Calculated properties

[r2SCAN meta-GGA] monoclinic CaAu2In2 [P2_1/m, No. 11]: number of electrons in occupied 5d states per Au atom = 9.7, occupied Au 5d band center relative to the Fermi level = -5.08 eV, number of electrons in occupied 5s states per In atom = 1.4, occupied In 5s band center relative to the Fermi level = -5.82 eV, number of electrons in occupied 5p states per In atom = 2.4, occupied In 5p band center relative to the Fermi level = -3.15 eV
[r²SCAN+rVV10] trigonal Rb3HgGe2Br9 [P-3m1, No. 164]: number of electrons in occupied 4p states per Rb atom = 6.0, occupied Rb 4p band centre relative to the VBM = -10.83 eV, number of electrons in occupied 5d states per Hg atom = 10, occupied Hg 5d band centre relative to the VBM = -6.80 eV, number of electrons in occupied 4s states per Ge atom = 1.9, occupied Ge 4s band centre relative to the VBM = -6.76 eV
[r2SCAN meta-GGA] Y2NiRu [Fm-3m]: number of electrons in occupied 4d states per Y atom = 2.1, occupied Y 4d band center relative to the Fermi level = -2.08 eV, number of electrons in occupied 3d states per Ni atom = 8.8, occupied Ni 3d band center relative to the Fermi level = -1.96 eV, number of electrons in occupied 4d states per Ru atom = 7.6, occupied Ru 4d band center relative to the Fermi level = -1.75 eV
[r2SCAN meta-GGA] hexagonal YNi2Ga3 [P6/mmm, No. 191]: number of electrons in occupied 4p states per Ga atom = 2.4, occupied Ga 4p band center relative to the Fermi level = -3.83 eV
[r²SCAN+rVV10] Ba5In4Po4S7 [Imm2]: number of electrons in occupied 5p states per Ba atom = 6.0, occupied Ba 5p band centre relative to the VBM = -12.91 eV, number of electrons in occupied 5s states per In atom = 1.0, occupied In 5s band centre relative to the VBM = -6.15 eV, number of electrons in occupied 5p states per In atom = 1.7, number of electrons in occupied 6p states per Po atom = 4.6
[r2SCAN meta-GGA] YTiFe4 [F-43m]: number of electrons in occupied 4d states per Y atom = 2.5, occupied Y 4d band center relative to the Fermi level = -2.29 eV, number of electrons in occupied 3d states per Ti atom = 2.8, occupied Ti 3d band center relative to the Fermi level = -1.65 eV, number of electrons in occupied 3d states per Fe atom = 6.7, occupied Fe 3d band center relative to the Fermi level = -2.47 eV
[r²SCAN+U] Ca2ZnFeSi4O12 [C2]: number of electrons in occupied 2p states per O atom = 5.2, occupied O 2p band centre relative to the VBM = -5.00 eV
[r2SCAN meta-GGA] ScTiCoRu [F-43m]: number of electrons in occupied 4d states per Ru atom = 7.5, occupied Ru 4d band center relative to the Fermi level = -2.59 eV
[r2SCAN meta-GGA] cubic Sc2Rh2O7 [Fd-3m, No. 227]: number of electrons in occupied 3d states per Sc atom = 1.1, occupied Sc 3d band center relative to the Fermi level = -3.77 eV, number of electrons in occupied 4d states per Rh atom = 6.9, occupied Rh 4d band center relative to the Fermi level = -3.20 eV, number of electrons in occupied 2p states per O atom = 4.9, occupied O 2p band center relative to the Fermi level = -3.76 eV
[r2SCAN meta-GGA] hexagonal Mg3Rh2PdSn3 [P-62m, No. 189]: number of electrons in occupied 4d states per Rh atom = 8.6, occupied Rh 4d band center relative to the Fermi level = -2.45 eV, number of electrons in occupied 4d states per Pd atom = 9.6, occupied Pd 4d band center relative to the Fermi level = -3.71 eV, number of electrons in occupied 5s states per Sn atom = 1.5, occupied Sn 5s band center relative to the Fermi level = -7.93 eV
[r2SCAN meta-GGA] orthorhombic MnRhSi [Pnma, No. 62]: number of electrons in occupied 3d states per Mn atom = 5.6, occupied Mn 3d band center relative to the Fermi level = -3.08 eV, number of electrons in occupied 4d states per Rh atom = 8.5, occupied Rh 4d band center relative to the Fermi level = -3.48 eV, number of electrons in occupied 3p states per Si atom = 3.0, occupied Si 3p band center relative to the Fermi level = -4.27 eV
[r2SCAN meta-GGA] orthorhombic Ti2GaB2 [Cmmm, No. 65]: number of electrons in occupied 3d states per Ti atom = 2.9, occupied Ti 3d band center relative to the Fermi level = -2.66 eV, number of electrons in occupied 4s states per Ga atom = 1.0, occupied Ga 4s band center relative to the Fermi level = -7.94 eV, number of electrons in occupied 4p states per Ga atom = 2.3, occupied Ga 4p band center relative to the Fermi level = -3.95 eV
[r²SCAN+U] monoclinic VAsO2 [C2/m, No. 12]: number of electrons in occupied 3d states per V atom = 3.1, occupied V 3d band center relative to the Fermi level = -3.12 eV, number of electrons in occupied 4s states per As atom = 1.8, occupied As 4s band center relative to the Fermi level = -10.24 eV, number of electrons in occupied 4p states per As atom = 2.4, occupied As 4p band center relative to the Fermi level = -4.12 eV
[r2SCAN meta-GGA] orthorhombic LuNi2SiH [Cmcm, No. 63]: number of electrons in occupied 5d states per Lu atom = 2.3, occupied Lu 5d band center relative to the Fermi level = -3.54 eV, number of electrons in occupied 4f states per Lu atom = 14, occupied Lu 4f band center relative to the Fermi level = -5.02 eV, number of electrons in occupied 3d states per Ni atom = 8.9, occupied Ni 3d band center relative to the Fermi level = -2.43 eV
[r2SCAN meta-GGA] triclinic Bi6CdO4(PO4)4 [P-1, No. 2]: number of electrons in occupied 6s states per Bi atom = 1.8, occupied Bi 6s band centre relative to the VBM = -7.84 eV, number of electrons in occupied 6p states per Bi atom = 1.3, occupied Bi 6p band centre relative to the VBM = -3.68 eV, number of electrons in occupied 4d states per Cd atom = 10, occupied Cd 4d band centre relative to the VBM = -6.51 eV
[r²SCAN+rVV10] tetragonal Ag6TaVSe8 [P-4m2, No. 115]: number of electrons in occupied 4d states per Ag atom = 9.7, occupied Ag 4d band centre relative to the VBM = -4.07 eV, number of electrons in occupied 5d states per Ta atom = 3.9, occupied Ta 5d band centre relative to the VBM = -3.21 eV, number of electrons in occupied 3d states per V atom = 3.8, occupied V 3d band centre relative to the VBM = -2.52 eV
[r²SCAN+rVV10] monoclinic Ba8IrCu2 [C2/m, No. 12]: number of electrons in occupied 5p states per Ba atom = 6.0, occupied Ba 5p band center relative to the Fermi level = -14.36 eV, number of electrons in occupied 5d states per Ir atom = 8.8, occupied Ir 5d band center relative to the Fermi level = -2.14 eV, number of electrons in occupied 3d states per Cu atom = 9.9, occupied Cu 3d band center relative to the Fermi level = -2.86 eV
[r2SCAN meta-GGA] cubic Nb9Mo7 [Pm-3m, No. 221]: number of electrons in occupied 4d states per Nb atom = 4.2, occupied Nb 4d band center relative to the Fermi level = -1.99 eV, number of electrons in occupied 4d states per Mo atom = 5.3, occupied Mo 4d band center relative to the Fermi level = -1.95 eV
[r²SCAN+rVV10] triclinic C10H18Cu2N4O10 [P-1, No. 2]: number of electrons in occupied 2p states per N atom = 4.3, occupied N 2p band centre relative to the VBM = -6.08 eV, number of electrons in occupied 1s states per H atom = 0.5, occupied H 1s band centre relative to the VBM = -7.19 eV, number of electrons in occupied 3d states per Cu atom = 9.3, occupied Cu 3d band centre relative to the VBM = -2.11 eV
[r2SCAN meta-GGA] orthorhombic Y2PdAgGa4 [Amm2, No. 38]: number of electrons in occupied 4s states per Ga atom = 1.1, occupied Ga 4s band center relative to the Fermi level = -6.83 eV, number of electrons in occupied 4p states per Ga atom = 2.3, occupied Ga 4p band center relative to the Fermi level = -3.01 eV
[r2SCAN meta-GGA] BaTeO3 [Pnma]: number of electrons in occupied 5p states per Ba atom = 5.9, occupied Ba 5p band centre relative to the VBM = -10.93 eV, number of electrons in occupied 5s states per Te atom = 1.3, occupied Te 5s band centre relative to the VBM = -7.96 eV, number of electrons in occupied 5p states per Te atom = 2.0, occupied Te 5p band centre relative to the VBM = -3.98 eV
[r2SCAN meta-GGA] hexagonal Ti3Ni3GeSi2 [P-62m, No. 189]: number of electrons in occupied 4p states per Ge atom = 3.4, occupied Ge 4p band center relative to the Fermi level = -3.83 eV, number of electrons in occupied 3p states per Si atom = 3.2, occupied Si 3p band center relative to the Fermi level = -3.63 eV
[r2SCAN meta-GGA] Mg2ZnAl9 [P4/mmm]: number of electrons in occupied 3d states per Zn atom = 9.9, occupied Zn 3d band center relative to the Fermi level = -7.88 eV, number of electrons in occupied 3p states per Al atom = 2.3, occupied Al 3p band center relative to the Fermi level = -4.05 eV
[r²SCAN+rVV10] hexagonal BaCdPoO [P6_3mc, No. 186]: number of electrons in occupied 5p states per Ba atom = 5.9, occupied Ba 5p band centre relative to the VBM = -12.19 eV, number of electrons in occupied 4d states per Cd atom = 9.9, occupied Cd 4d band centre relative to the VBM = -8.30 eV, number of electrons in occupied 6p states per Po atom = 5.1, occupied Po 6p band centre relative to the VBM = -1.95 eV
[r2SCAN meta-GGA] orthorhombic Y3Sc3IrGe2 [Amm2, No. 38]: number of electrons in occupied 4d states per Y atom = 2.1, occupied Y 4d band center relative to the Fermi level = -1.81 eV, number of electrons in occupied 3d states per Sc atom = 1.7, occupied Sc 3d band center relative to the Fermi level = -1.74 eV, number of electrons in occupied 5d states per Ir atom = 8.0, occupied Ir 5d band center relative to the Fermi level = -2.93 eV
[r2SCAN meta-GGA] La6Ir3Te [P21/m]: number of electrons in occupied 5d states per La atom = 2.1, occupied La 5d band center relative to the Fermi level = -2.35 eV, number of electrons in occupied 4f states per La atom = 0.2, occupied La 4f band center relative to the Fermi level = -2.39 eV, number of electrons in occupied 5d states per Ir atom = 8.0, occupied Ir 5d band center relative to the Fermi level = -2.76 eV
[r2SCAN meta-GGA] Mg6PtAg [R-3m]: number of electrons in occupied 5d states per Pt atom = 9.5, occupied Pt 5d band center relative to the Fermi level = -3.30 eV, number of electrons in occupied 4d states per Ag atom = 9.9, occupied Ag 4d band center relative to the Fermi level = -5.41 eV
[r2SCAN meta-GGA] tetragonal Hf2Pd2Al [P4/mbm, No. 127]: number of electrons in occupied 5d states per Hf atom = 2.9, occupied Hf 5d band center relative to the Fermi level = -2.68 eV, number of electrons in occupied 4d states per Pd atom = 9.1, occupied Pd 4d band center relative to the Fermi level = -4.22 eV, number of electrons in occupied 3p states per Al atom = 2.4, occupied Al 3p band center relative to the Fermi level = -2.72 eV
[r2SCAN meta-GGA] orthorhombic La2GaSbO7 [Imma, No. 74]: number of electrons in occupied 5d states per La atom = 1.1, occupied La 5d band centre relative to the VBM = -2.66 eV, number of electrons in occupied 4f states per La atom = 0.2, occupied La 4f band centre relative to the VBM = -1.82 eV, number of electrons in occupied 4s states per Ga atom = 0.6, occupied Ga 4s band centre relative to the VBM = -5.16 eV
[r2SCAN meta-GGA] monoclinic BaCu6Te6S [P2, No. 3]: number of electrons in occupied 5p states per Te atom = 4.6, occupied Te 5p band center relative to the Fermi level = -3.53 eV, number of electrons in occupied 3p states per S atom = 5.0, occupied S 3p band center relative to the Fermi level = -4.53 eV
[r2SCAN meta-GGA] rhombohedral K4RhIr3S8 [R-3m, No. 166]: number of electrons in occupied 3p states per S atom = 4.7, occupied S 3p band centre relative to the VBM = -3.70 eV
[r2SCAN meta-GGA] tetragonal LaPt4Sn2 [I4/mcm, No. 140]: number of electrons in occupied 5d states per La atom = 2.0, occupied La 5d band center relative to the Fermi level = -3.09 eV, number of electrons in occupied 4f states per La atom = 0.2, occupied La 4f band center relative to the Fermi level = -2.34 eV, number of electrons in occupied 5d states per Pt atom = 9.0, occupied Pt 5d band center relative to the Fermi level = -3.45 eV